| formula | method | remark | silicon-bromine distance in the activated complex (bond being broken) [Å] | ν‡ (magnitude of the imaginary frequency, fixed slab) [cm-1] | net Bader charge on the adsorbate in the activated complex [e] | ZPE correction to the forward barrier [eV] |
|---|---|---|---|---|---|---|
| Br elimination from adsorbed SiBr2I to adsorbed SiBrI on Si-terminated ZrSi2(021) (lattice axes c < a < b) | rev-vdW-DF2 | the saddle is mainly another motion than the bond's breaking | 2.34 | 10 | -0.50 | 0.00 |